First-principles data

| Formula | Symmetry | Functional | Result |
|---|---|---|---|
| I2Po2Th | C2/m, No. 12 | r²SCAN+rVV10 | number of electrons in occupied 6d states per Th atom 2.5; number of electrons in occupied 5f states per Th atom 0.6; occupied Th 5f band center relative to the valence band maximum -1.51 eV; number of electrons in occupied 6p states per Po atom 4.1; occupied Po 6p band center relative to the valence band maximum -1.92 eV; number of electrons in occupied 5p states per I atom 5.2 |
| Fr2O3Pb | Cmcm, No. 63 | r²SCAN | number of electrons in occupied 6s states per Pb atom 1.0; occupied Pb 6s band center relative to the valence band maximum -6.17 eV; number of electrons in occupied 6p states per Pb atom 1.0; occupied Pb 6p band center relative to the valence band maximum -2.27 eV; number of electrons in occupied 2p states per O atom 5.0; occupied O 2p band center relative to the valence band maximum -0.98 eV |
| RhSnU | P-62m, No. 189 | r²SCAN | number of electrons in occupied 6d states per U atom 2.6; U 6d-band center vs. EF (occupied states) -2.82 eV; number of electrons in occupied 5f states per U atom 3.0; U 5f-band center vs. EF (occupied states) -0.70 eV; number of electrons in occupied 4d states per Rh atom 8.3; Rh 4d-band center vs. EF (occupied states) -2.87 eV |
| Fe2MnZn | P4/mmm, No. 123 | r²SCAN | number of electrons in occupied 3d states per Mn atom 5.7; Mn 3d-band center vs. EF (occupied states) -2.26 eV; number of electrons in occupied 3d states per Fe atom 6.8; Fe 3d-band center vs. EF (occupied states) -2.49 eV; number of electrons in occupied 3d states per Zn atom 10; Zn 3d-band center vs. EF (occupied states) -7.60 eV |
| Ge2Ir2Ta | Pnnm, No. 58 | r²SCAN | number of electrons in occupied 4p states per Ge atom 2.7; Ge 4p-band center vs. EF (occupied states) -4.70 eV |
| LaBiAl2O6 | Imm2 | r²SCAN | number of electrons in occupied 6p states per Bi atom 1.3; occupied Bi 6p band center relative to the valence band maximum -3.37 eV; number of electrons in occupied 3p states per Al atom 0.7; occupied Al 3p band center relative to the valence band maximum -4.11 eV; number of electrons in occupied 2p states per O atom 5.0; occupied O 2p band center relative to the valence band maximum -2.32 eV |
| C5H9Cl2O3V | C2/c, No. 15 | r²SCAN+rVV10 | number of electrons in occupied 3d states per V atom 3.1; occupied V 3d band center relative to the valence band maximum -3.16 eV; number of electrons in occupied 1s states per H atom 0.7; occupied H 1s band center relative to the valence band maximum -4.45 eV; number of electrons in occupied 2p states per C atom 2.9; occupied C 2p band center relative to the valence band maximum -4.13 eV |
| BiRh2Sb | P-6m2, No. 187 | r²SCAN | number of electrons in occupied 4d states per Rh atom 8.5; Rh 4d-band center vs. EF (occupied states) -2.65 eV; number of electrons in occupied 6s states per Bi atom 1.7; Bi 6s-band center vs. EF (occupied states) -11.62 eV; number of electrons in occupied 6p states per Bi atom 3.1; Bi 6p-band center vs. EF (occupied states) -3.77 eV |
| Mn2O12S3 | P2_1/c, No. 14 | r²SCAN+U | number of electrons in occupied 3d states per Mn atom 4.9; occupied Mn 3d band center relative to the valence band maximum -3.67 eV; number of electrons in occupied 3p states per S atom 1.2; occupied S 3p band center relative to the valence band maximum -6.83 eV; number of electrons in occupied 2p states per O atom 4.9; occupied O 2p band center relative to the valence band maximum -3.60 eV |
| Ba2Te3 | I4_1/amd, No. 141 | r²SCAN+rVV10 | number of electrons in occupied 5p states per Ba atom 6.0; Ba 5p-band center vs. EF (occupied states) -12.77 eV; number of electrons in occupied 5s states per Te atom 1.9; Te 5s-band center vs. EF (occupied states) -9.88 eV; number of electrons in occupied 5p states per Te atom 5.0; Te 5p-band center vs. EF (occupied states) -1.42 eV |
| NaCmTiO4 | P4/nmm, No. 129 | r²SCAN | occupation number n_6d per Cm atom 1.2; occupied Cm 6d band center relative to the VBM -3.16 eV; occupation number n_5f per Cm atom 7.1; occupied Cm 5f band center relative to the VBM -1.12 eV; number of electrons in occupied 3d states per Ti atom 2.0; occupied Ti 3d band center relative to the valence band maximum -4.06 eV |
| Co2Ge4Zr3 | C2/m, No. 12 | r²SCAN | number of electrons in occupied 4d states per Zr atom 3.2; Zr 4d-band center vs. EF (occupied states) -2.72 eV; number of electrons in occupied 3d states per Co atom 7.9; Co 3d-band center vs. EF (occupied states) -2.32 eV; number of electrons in occupied 4s states per Ge atom 1.3; Ge 4s-band center vs. EF (occupied states) -9.70 eV |
| NaO6TeV | P-31c, No. 163 | r²SCAN | number of electrons in occupied 3d states per V atom 2.8; occupied V 3d band center relative to the valence band maximum -3.08 eV; number of electrons in occupied 5s states per Te atom 0.7; occupied Te 5s band center relative to the valence band maximum -8.66 eV; number of electrons in occupied 5p states per Te atom 1.2; occupied Te 5p band center relative to the valence band maximum -4.90 eV |
| C11H11N5O7 | Cc, No. 9 | r²SCAN+rVV10 | number of electrons in occupied 2p states per C atom 2.6; occupied C 2p band center relative to the valence band maximum -5.20 eV; number of electrons in occupied 1s states per H atom 0.6; occupied H 1s band center relative to the valence band maximum -5.83 eV; number of electrons in occupied 2p states per O atom 4.4; occupied O 2p band center relative to the valence band maximum -3.59 eV |
| Au4Ca3In2Zn2 | P-3m1, No. 164 | r²SCAN | number of electrons in occupied 5d states per Au atom 9.8; Au 5d-band center vs. EF (occupied states) -4.81 eV; number of electrons in occupied 3d states per Zn atom 10; Zn 3d-band center vs. EF (occupied states) -7.45 eV; number of electrons in occupied 5s states per In atom 1.4; In 5s-band center vs. EF (occupied states) -5.21 eV |
| PdSb2Tb | P4/nmm, No. 129 | r²SCAN | number of electrons in occupied 5p states per Sb atom 3.4; Sb 5p-band center vs. EF (occupied states) -3.17 eV |
| CoGa2La2 | C2/m, No. 12 | r²SCAN | number of electrons in occupied 4s states per Ga atom 1.2; Ga 4s-band center vs. EF (occupied states) -6.31 eV; number of electrons in occupied 4p states per Ga atom 2.2; Ga 4p-band center vs. EF (occupied states) -1.96 eV |
| CaPS4 | P-1 | r²SCAN+rVV10 | number of electrons in occupied 3p states per P atom 2.8; number of electrons in occupied 3p states per S atom 4.6; occupied S 3p band center relative to the valence band maximum -2.17 eV |
| CuH2O6Se2 | P2_1/c, No. 14 | r²SCAN+U | number of electrons in occupied 2p states per O atom 4.9; occupied O 2p band center relative to the valence band maximum -3.05 eV |
| Al6AuSi4Sr2 | R-3m, No. 166 | r²SCAN | number of electrons in occupied 5d states per Au atom 9.5; Au 5d-band center vs. EF (occupied states) -6.40 eV; number of electrons in occupied 3p states per Al atom 2.1; Al 3p-band center vs. EF (occupied states) -4.16 eV; number of electrons in occupied 3p states per Si atom 3.5; Si 3p-band center vs. EF (occupied states) -2.58 eV |
| HfPdPtZn | I-4m2, No. 119 | r²SCAN | number of electrons in occupied 3d states per Zn atom 9.9; Zn 3d-band center vs. EF (occupied states) -7.81 eV |
| C18H12N6O4Zn | C2 | r²SCAN+rVV10 | number of electrons in occupied 3d states per Zn atom 9.9; occupied Zn 3d band center relative to the valence band maximum -4.49 eV; number of electrons in occupied 2p states per C atom 2.7; occupied C 2p band center relative to the valence band maximum -4.85 eV; number of electrons in occupied 2p states per O atom 4.8; occupied O 2p band center relative to the valence band maximum -2.59 eV |
| FeGeSc | P4/nmm, No. 129 | r²SCAN | number of electrons in occupied 3d states per Sc atom 1.9; Sc 3d-band center vs. EF (occupied states) -1.93 eV; number of electrons in occupied 3d states per Fe atom 6.7; Fe 3d-band center vs. EF (occupied states) -2.86 eV; number of electrons in occupied 4s states per Ge atom 1.4; Ge 4s-band center vs. EF (occupied states) -9.11 eV |
| IrCu2Zn5 | I4/mmm | r²SCAN | number of electrons in occupied 5d states per Ir atom 8.6; Ir 5d-band center vs. EF (occupied states) -2.77 eV; number of electrons in occupied 3d states per Cu atom 9.8; Cu 3d-band center vs. EF (occupied states) -3.49 eV; number of electrons in occupied 3d states per Zn atom 10; Zn 3d-band center vs. EF (occupied states) -7.80 eV |